Simulation summary

formula; symmetry; case; method; remark; lowest eigenvalue of the elastic dipole tensor in charge state +2, with the Fermi level at the VBM (positive for lattice expansion) [eV]; second-largest principal value of the elastic dipole tensor P_ij at q = +2 with the Fermi level at the valence band edge (positive sign for expansion) [eV]; elastic dipole tensor, max. principal value (q = +2, E_F at VBM, > 0 for expansion) [eV]
4H-SiC; P63mc; Ge on Si's site next to O on C's site, in its lowest form at each charge; DD-r²SCAN; not checked against measurements; -2.3; 4.4; 4.4